DFT results

With LDA, we obtain for a bilayer of MoSSe (S-Mo-Se from the bottom) on MoSSe (Se-Mo-S from the bottom) sliding from AbA BcB to AbA CaC stacking (stacking written from the bottom layer up, anion sites capitalized) (remark: not checked against measurements) a fixed lattice constant (a = a_monolayer) of 3.182 Å, a shift in the vacuum electrostatic potential step, Δ(V_above − V_below) of 202.1 mV, a switchable 2D polarisation (half the magnitude of the change in vertical dipole per unit area) of 0.895 pC/m, a potential energy barrier for sliding one layer over the other of 21.28 meV per unit cell, an interlayer slip barrier per unit interface area of 2.428 meV/Å^2 and an interlayer shear strength of 678 MPa.

With transition-state theory on r2SCAN+rVV10, we obtain for a single Kr atom on freestanding graphene with a pore formed by removing one C₆ ring and replacing the 6 edge atoms with N (remark: not checked against measurements; rough, by a factor of ten or more; no tunnelling) a common logarithm of the passage rate in s⁻¹ through one opening from gas at 1 bar and 25 °C of -13.9, a log10 of the pre-exponential factor in s⁻¹ for permeation per pore from the gas at 1 bar and 25 °C of 5.5, a common logarithm of the passage rate in s⁻¹ through one opening from gas at 1 bar and 400 °C of -2.9 and a log10 of the pre-exponential factor in s⁻¹ for permeation per pore from the gas at 1 bar and 400 °C of 5.7.

Calculations on Si on C's site near the interface of SiO2 on the polar faces of 4H-SiC (0.4 Å into the 4H-SiC from interface 2, the C face, (000-1), of 4H-SiC against SiO2, at a site bonded to 4 Si) with HSE06 (remark: one site in one model) yield a total spin magnetization in charge state -1 of 1 Bohr magnetons, a shortest bond distance from the Si atom, to a neighboring Si, charge state -1 of 2.181 Å, an atomic charge of Si in the intrinsic atomic orbital basis, charge state -1 of -0.28 e and a peak single-atom spin from Hirshfeld population analysis, on Si, in the -1 charge state of 0.56 Bohr magnetons.

With r2SCAN, we obtain for elemental ruthenium (P63/mmc) (shear plane (10-10), shear direction [-12-10], remaining stresses zero) (remark: past the first instability in r2SCAN) a lowest Christoffel eigenvalue ρv² over all propagation directions at 14% shear strain of 69.1 GPa and a lowest Christoffel eigenvalue ρv² over all propagation directions at 17.5% shear strain of 6.7 GPa.

With rev-vdW-DF2//r2SCAN+rVV10, we obtain for the reaction AlMe2(OiPr) → C5H12AlO* + H* (by C-H scission; AlMe2(OiPr) = isopropoxodimethylaluminium) at a full inhibitor layer of acetic acid (bound by AcOH → C2H3O2* + ½ H2; 6.7 per nm²), less one molecule per cell, on bare Cu(111) (1.48 nm² cell) (remark: not checked against measurements; the inhibitors move aside, over an unknown barrier) a transition-state energy relative to the separated reactants of 0.63 eV, an activation barrier from the adsorbed state of 1.60 eV, a ΔE_TS = E_TS(with inhibitor) − E_TS(without inhibitor), best site on each surface of 0.98 eV and a reaction energy from the separated reactants to the adsorbed products of -0.55 eV.

With rev-vdW-DF2//r2SCAN+rVV10, we obtain for RuCpEt(CO)2 adsorbed on β-Si3N4(0001) with 6.0 F and 6.0 NH per nm² (molecular adsorbate, areal density 0.67 nm⁻²) (remark: not checked against measurements) an adsorption energy E_ads (negative = exothermic) of -0.55 eV.

Calculations on the reaction Mo(NMe2)4 → Mo(NMe2)3* + NMe2* (with further changes of bonds; Mo(NMe2)4 = tetrakis(dimethylamido)molybdenum) on Cu2O(100) surface bearing 5.6 bridging OH groups per nm², representing the native oxide of copper (slab cell with a surface area of 1.43 nm²) with rev-vdW-DF2//r2SCAN+rVV10 (remark: not checked against measurements; other bonds change too) yield a reaction energy from the separated reactants to the adsorbed products of -1.28 eV.

Calculations on an O atom (bonded to 4 In; 3.28 Å from the defect) at interstitial H (charge +1; as a hydroxyl; nearest metals In at 2.5 Å, In at 2.7 Å, Ga at 2.7 Å, In at 2.8 Å and In at 2.9 Å) in amorphous 10:1:1 indium-gallium-zinc oxide with r2SCAN (remark: not checked against measurements; a learned potential made the glass; includes a lasting rearrangement of the glass; without the cell's charged background, about 0.2 eV higher per unit of positive charge; with the core hole its sign may differ) yield an O 1s BE shift (initial state only) vs. mean O BE of the defect-free film of 0.16 eV and a defect-induced initial-state shift in the O 1s binding energy of the same atom of 0.10 eV.

With ωB97X-D3(BJ), we obtain for an intermediate of the gas-phase ligand exchange Rh(CH2CHCHCH2)Cp + Al(CH3)3 → Rh(CH2CHCHCH2)(CH3) + Al(CH3)2Cp (S = 0, new bonds formed and old bonds not yet broken) an entropy minus the summed entropies of the isolated reactants, all at 1 bar and 298 K of -198.2 J/(mol K), an additional inter-reactant Rh–Al bond distance of 2.60 Å, a Mayer bond order of the additional Rh–Al bond between the two reactants of 0.26 and a Hirshfeld charge of the first reactant fragment of 0.21 e.

With PBE0-D3(BJ)/SMD//B3LYP-D4, we obtain for the aqueous reaction HF + SiHF(GeH3)2 → SiF2(GeH3)2 + H2 (undissociated molecules at 1 mol/L in pure water, no explicit solvent) (remark: checked against only a few measurements; the continuum hydrates HF too weakly) a G(products) − G(reactants) at 25 °C of -96.0 kJ/mol.

With harmonic transition-state theory on rev-vdW-DF2, we obtain for the reaction Ta(CH3)3Cl2* + AlH(CH3)2* → Ta(CH3)3Cl* + AlH(CH3)2Cl* on Al-terminated Al3Ta(110) (remark: this method missed its lab check on barriers; DFT didn't follow the whole path) a log₁₀(k_−1/s⁻¹), reverse step, per site with θ = 1 for each reacting adsorbate, T = 300 °C of -5.5.

With r2SCAN with semicore states, we obtain for a Zn atom (bonded to 5 O at 1.99 to 2.20 Å) in InGaZnO4 (amorphous) (quenched, defect-free, sample ID 6) (remark: such values missed their lab check; a learned potential made the glass) a ⁶⁷Zn quadrupole coupling constant (C_Q) of 14.1 MHz.